Computed values

Within harmonic transition-state theory on rev-vdW-DF2, the reaction Ru(Me-amd)2(CO)2* → Ru(Me-amd)2(CO)* + CO* on Al-terminated RuAl(100) precovered with 14.9 Al per nm² (1.61 nm² cell, Me-amd: N,N'-dimethylacetamidinate) (remark: this method missed its lab check on clean surfaces' barriers; the saddle has no imaginary mode on a rigid slab; the surface itself rearranges; the layer is metastable; an earlier saddle may be higher; may be too fast, as any rise to the separated fragments isn't counted) is found to have a log10 of the reaction probability per gas-surface collision at 300 °C of 0.0.

The reaction H2S(g) → S(surface) + H2(g) on aluminum (100) surface, bare before adsorption, with 18.9 × 10¹⁴ S atoms/cm² adsorbed (1.27 nm² cell) was studied in r²SCAN+rVV10 (remark: this method missed its lab check; a rebuilt layer, which a real surface needn't reach), where its mean differential reaction energy over the range from zero to this coverage equals -1.88 eV.

SiCl4 adsorbed on Si-terminated Mo3Si(110) precovered with 3.0 CO per nm² (1.35 nm² cell) was studied in rev-vdW-DF2 (remark: this method missed its lab check on clean surfaces), where its adsorption energy E<sub>ads</sub> (negative = bound) equals -0.48 eV and its coverage-induced change in adsorption energy from the clean surface (positive if weaker) equals -0.04 eV.

A C atom (in C5H7O2; bonded to 3 H and C; one of 2 alike) of reacted acetylacetone (enol) (split into C5H7O2 (on La) and H (on O)) on pristine hexagonal La<sub>2</sub>O<sub>3</sub>(0001) (coverage 0.83 per nm²) was studied in r²SCAN on r²SCAN+rVV10 geometries (remark: other products may be lower), where its ground-state Bader charge of C equals -0.04 e and its range of initial-state C 1s core-level shifts among like atoms (max − min) equals 0.06 eV.

Within r²SCAN+rVV10, a Sb atom (in C4H12N2Sb; bonded to 2 N, and to O of the surface) of the adsorbed product of the step O-H* + Sb(NMe2)3 → O-Sb(NMe2)2* + HNMe2 on hydroxyl-terminated α-Al<sub>2</sub>O<sub>3</sub>(0001) at a bridging OH coverage of 15.3 nm⁻² (coverage 0.73 per nm²) (remark: the product may have lower forms) is found to have a Sb-N bond length (min) of 2.08 Å, a maximum bond distance r<sub>max</sub>(Sb–N) of 2.09 Å, an interatomic distance of the Sb-O bond (adsorbate to substrate) of 1.95 Å and a height above the topmost non-hydrogen atom of the adsorbate-free surface of 1.9 Å.

Within ωB97M-V//ωB97X-D3(BJ), the gas-phase ligand exchange SiBr4 + BCl3 → SiBr3Cl + BBrCl2 is found to have an Eckart tunnelling correction κ for the highest-energy TS at 100 °C of 1, an Eckart tunnelling correction κ for the highest-energy TS at 200 °C of 1, an Eckart tunnelling correction κ for the highest-energy TS at 300 °C of 1 and an Eckart tunnelling correction κ for the highest-energy TS at 400 °C of 1.

Within HSE06 ΔSCF on r²SCAN+rVV10 geometries, a Cl atom (bonded to Ta, and to Si of the surface; Cl-Ta 2.85 Å, Cl-surface Si 2.08 Å) of intact adsorbed TaCl5 on clean β-Si<sub>3</sub>N<sub>4</sub>(0001) surface (coverage 0.67 per nm²) (remark: its lab check passed, but had no case like this; the surface is metastable, as it has a lower form; partly dissociated, with a bond stretched by over 18%) is found to have a Cl 2p3/2 BE (vs. E<sub>vac</sub> of the adsorbate-free surface, one-point calibration to experiment) of 205.92 eV.

Within harmonic transition-state theory on rev-vdW-DF2, the reaction Ru(cymene)(tmm)* → Ru(CH2C(CH)CH2)(cymene)* + H* on Ru(0001) precovered with 7.5 CO per nm² (1.59 nm² cell, cymene: p-cymene, tmm: trimethylenemethane) (remark: this method missed its lab check on clean surfaces' barriers; a lower path may have been missed; any barrier to entering the layer is left out; may be too fast, as any rise to the separated fragments isn't counted) is found to have a log10 of the reactive sticking probability at 300 °C, assuming no blocking by the layer of 0.0.

An Al atom (bonded to 5 O at 1.79 to 2.01 Å and 1 Cl at 2.49 Å; bonded to the added Cl; 3.5 Å into the amorphous Al2O3 from the electrode's outer plane) at interstitial Cl (2.2 Å into the amorphous Al2O3 from the electrode's outer plane) in a stack of amorphous Al<sub>2</sub>O<sub>3</sub> film with Mo(110) top and bottom electrodes and 6.2 × 10¹⁴ cm⁻² of extra oxygen was studied in r²SCAN ΔSCF (remark: atoms' shifts narrowly missed their lab check; one small model of the interface; the stack has a lower, rebuilt form; includes a wider rearrangement of the stack; the shift's zero is unsure by a few tenths of an eV; the frozen core made Al's shifts 12% off in test molecules), where its Al 2p core-level shift relative to the mean binding energy 3 to 5.5 Å from the metal in defect-free amorphous Al<sub>2</sub>O<sub>3</sub> equals -0.03 eV.

Within RPBE on r²SCAN geometries, Zr interstitial in a-W<sub>2</sub>C (relaxed from the largest voids, mean over sites) (remark: the same calculation in r2SCAN missed its lab check; a learned potential made the glass; a lower path may be missing; other atoms move most in some hops; single hops understate the barrier to diffusion) is found to have an E<sub>m</sub> of the easiest single hop of 2.80 eV.

Within r²SCAN, an O atom (bonded to 1 In, 1 Ga and 1 Zn; 2.10 Å from the defect) at interstitial H (charge -1; as a hydroxyl; nearest metals Zn at 2.6 Å, Zn at 2.7 Å, Zn at 2.9 Å, Ga at 3.0 Å and In at 3.2 Å) in amorphous oxide with a metal composition of In:Ga:Zn = 1:3:6 (remark: not checked against measurements; a learned potential made the glass; it may ionize in a larger cell; metals trap two of the electrons, and in HSE06 such forms are almost never as stable as charge +1; without the cell's charged background, about 0.2 eV higher per unit of positive charge; with the core hole its sign may differ) is found to have an initial-state ΔBE(O 1s) vs. the O mean in the defect-free film of -0.17 eV and an O 1s binding energy shift without final-state effects, relative to the same atom in the absence of the defect of 0.19 eV.

A metal with a share of the trapped electrons at interstitial H (charge -1; with two electrons trapped on metals) in amorphous oxide of Ga and Zn in the atomic ratio 2:1 was studied in r²SCAN ΔSCF (remark: not checked against measurements; a learned potential made the glass; some sites aren't minima in HSE06; most sites include a lasting rearrangement of the glass), where its Ga 2p ΔBE spread (1σ over the 39 selected sites that are Ga) equals 0.25 eV.